Simulation summary

| Formula | Symmetry | Case | Method | Remark | Result |
|---|---|---|---|---|---|
| tetragonal BaCuLiS4Sn | I-4 | face: (0 0 1) | r2SCAN+rVV10 | with most of the surface rearranged | Wulff-averaged surface energy 0.57 J m-2; fractional area of the dominant set of symmetry-equivalent faces on the Wulff polyhedron 30 %; flatness of the equilibrium crystal shape 1; elongation of the equilibrium crystal shape 1.13; sphericity of the equilibrium crystal shape 0.94; ΔEf (5 nm particle) -1.083 eV per atom |
| orthorhombic NiPdTc8 | Amm2 | - | r2SCAN | - | shear modulus G 144 GPa; Young's modulus E 373 GPa |
| hexagonal Al4BBeC6Nb12 | P-6 | - | r2SCAN | - | mean atomic volume 14.0 A^3/atom |
| orthorhombic GaIn5KPt3 | Pmmn | - | r2SCAN+rVV10 | - | ρ_calc 8.88 g cm⁻³; energy of cohesion 4.04 eV per atom; density of states at the Fermi level 0.361 per eV per atom |
| (0001)-oriented 1T-PdTe2 surface | - | - | r2SCAN+rVV10 | - | specific surface energy 0.37 J m-2 |
| orthorhombic O4PTl | Pnma | - | r2SCAN+rVV10 | - | ρ_calc 6.29 g cm⁻³; energy above the lowest-energy combination of other phases -28 meV atom⁻¹; energy of cohesion 4.66 eV per atom |
| orthorhombic Ca4Ni3O10 | Pbca | - | HSE06 | - | theoretical Eg^dir 0.66 eV |
| Eu3Li3O12Te2 garnet | - | - | r2SCAN | the magnetic order is undecided | total magnetic moment per atom 0.90 μ_B/atom |
| BeGeN2 | Pmc21 | - | r2SCAN | - | mean atomic volume 9.2 A^3/atom |
| hexagonal CoPt2 | P63/mmc | - | r2SCAN | - | total magnetic moment per atom 0.00 μ_B/atom |
| cubic Ac3SbTe3 | P213 | - | r2SCAN+rVV10 | - | E_f -1.83 eV per atom |
| triclinic AuB16Bi8O48Sc7 | P-1 | - | r2SCANh | - | total magnetic moment per atom 0.00 μ_B/atom |
| cubic Co4SnZr | F-43m | - | r2SCAN | - | E_f -0.16 eV per atom |
| orthorhombic FeGdS32Sc30Te16 | Pmm2 | - | r2SCAN+rVV10 | - | E_f -1.88 eV per atom |
| trigonal Eu4Hf13N21 | P3 | - | r2SCAN | the magnetic order is undecided | total magnetic moment per atom 0.66 μ_B/atom |
| trigonal B3HfMg2 | P-3m1 | - | r2SCAN | - | ρ_calc 5.58 g cm⁻³; energy of cohesion 5.28 eV per atom; density of states at the Fermi level 0.169 per eV per atom |
| (100)-oriented orthorhombic Lu2Mn3O7 surface | Pnnm | on: cation | r2SCAN | - | adsorption energy of NH3 at a cation site -1.09 eV |
| (101)-oriented orthorhombic CoSbSe surface | Pmn21 | - | r2SCAN | on the Sb side of (101), next to Co and Sb | dissociative adsorption barrier of gas-phase H2 (r2SCAN) 0.73 eV; dissociation barrier of adsorbed H2 (r2SCAN) 0.97 eV; DFT-r2SCAN transition-state energy for bond cleavage in H2 0.73 eV; dissociative chemisorption energy of H2 with fragments on neighbouring sites at the r²SCAN level 0.19 eV |
| monoclinic As2CuO8Sr2 | C2/m | - | PBEsol | - | largest site-resolved magnetic moment 0.57 μ_B; spontaneous magnetization 0.00 T; lowest energy among non-FM spin configurations, referenced to FM -32 meV per magnetic atom |
| monoclinic C12Cs2Te3 | Pm | - | r2SCAN+rVV10 | - | total magnetic moment per atom 0.00 μ_B/atom |
| MgZn3O4 | P-43m | - | r2SCAN | - | ρ_calc 5.00 g cm⁻³; energy above the lowest-energy combination of other phases 37 meV atom⁻¹; energy of cohesion 4.10 eV per atom |
| orthorhombic AgAuBeO4 | Cmme | - | r2SCAN+rVV10 | - | shear modulus G 50 GPa; Young's modulus E 132 GPa |
| cubic AuInZr | F-43m | - | r2SCAN | - | E_f -0.61 eV per atom |
| CuAl21S32 | P-4m2 | - | r2SCAN+rVV10 | - | mean atomic volume 18.1 A^3/atom |
| trigonal ordered Ca2Mg1.5Cd1.5AgAs4 | P3m1 | - | r2SCAN | - | total magnetic moment per atom 0.00 μ_B/atom |
| (110)-oriented triclinic F48Mg8PbSi7 surface | P1 | - | r2SCAN | - | specific surface energy 0.36 J m-2 |
| (010)-oriented wurtzite-kesterite Ag2S4SnZn surface | - | - | r2SCAN+rVV10 | - | ionisation energy 6.05 eV |
| rhombohedral C5Hf2NbWZr | R3m | - | r2SCAN | - | mean atomic volume 11.8 A^3/atom |
| CuNbO3 | C2/c | - | r2SCAN | - | E_f -2.13 eV per atom |
| triclinic LiMg3O16SiTi7 | P1 | - | HSE06 | - | theoretical band gap 1.96 eV |
| trigonal Al3FeNbSc | P-3m1 | - | r2SCAN | - | K0 123 GPa |
| triclinic In31MoSbSn15Te16 | P1 | - | r2SCAN+rVV10 | - | K0 38 GPa |